Calculated properties

When SrRuAl2 (space group Cmcm) is calculated with SCAN+rVV10 (remark: doubtful: it includes the strain energy of another functional's geometry), the formation energy is -0.41 eV/atom. When tetragonal Ba<sub>3</sub>Sc<sub>2</sub>Cu<sub>2</sub>O<sub>5</sub>S<sub>2</sub> (space group #139) is calculated with PBEsol, the formation energy is -2.50 eV/atom. We ran r²SCAN on orthorhombic ordered ZrSiTe<sub>0.5</sub>Se<sub>0.25</sub>S<sub>0.25</sub> (space group #39) (remark: doubtful: it includes the strain energy of another functional's geometry) and found that its formation energy is -1.05 eV/atom. When orthorhombic Li<sub>2</sub>PbGeS<sub>3</sub>Se (space group #35) (Cm configuration, 44% heteroatomic pairs) is calculated with PET-OMat-S (machine-learned potential), the formation energy is -0.80 eV/atom. When cubic SrNbF<sub>6</sub> (space group #225) is calculated with PBEsol, the formation energy is -3.34 eV/atom. We ran r²SCAN on orthorhombic ZrTa<sub>2</sub>C<sub>3</sub> (space group #71) and found that its formation energy is -0.86 eV/atom. We ran PBEsol on rhombohedral LaScAl<sub>2</sub>O<sub>6</sub> (space group #155) and found that its formation energy is -3.33 eV/atom. We ran MS0 on a sheet of Sn2PtS6 and found that its formation energy is -0.43 eV/atom. We ran mBEEF on tetragonal InGeTe<sub>2</sub> (space group #123) and found that its formation energy is -0.13 eV/atom. When Ta5V3N6 (space group C2/m) is calculated with BEEF-vdW, the formation energy is -0.85 eV/atom. We ran HSE06 on tetragonal Au<sub>3</sub>Al (space group #139) (remark: doubtful: it includes the strain energy of another functional's geometry) and found that its formation energy is -0.22 eV/atom. We ran WC on tetragonal Mg<sub>5</sub>Zr<sub>4</sub> (space group #139) (remark: doubtful: it includes the strain energy of another functional's geometry) and found that its formation energy is 0.02 eV/atom. We ran r²SCAN on tetragonal CdY<sub>2</sub>GaO (space group #123) and found that its formation energy is -1.27 eV/atom. When trigonal ScTiHfN (space group #164) is calculated with TPSS (remark: doubtful: it includes the strain energy of another functional's geometry), the formation energy is -0.93 eV/atom. We ran AM05 on hexagonal Ti<sub>3</sub>Zr<sub>3</sub>VBi<sub>2</sub> (space group #189) (remark: doubtful: it includes the strain energy of another functional's geometry) and found that its formation energy is -0.22 eV/atom. When tetragonal Fe<sub>14</sub>CoNi (space group #139) is calculated with PBEsol, the formation energy is 0.01 eV/atom.